Calculated properties

HSE06 on r2SCAN geometries predicts that MgZnO2 (Pmc21) with Mo on 6.25% of the Zn sites (1.3×10²¹ cm⁻³) (ordered alloy, periodic array of neutral dopants, at the undoped r2SCAN lattice, site symmetry 1, no spin-orbit coupling) (remark: not checked against measurements; another form is close in energy, and other methods may prefer it) has a theoretical Ē(lowest majority-spin Mo d gap level) − E_VBM of 2.22 eV, a theoretical bottom of the lowest majority-spin Mo d level in the gap (above the valence band edge) of 2.13 eV, a theoretical top of the lowest majority-spin molybdenum d state in the gap, referenced to the valence band top of 2.31 eV, a lowest majority-spin Mo-d gap level occupancy of 100 % and a share on Mo of the lowest majority-spin Mo d level in the gap of 80 %.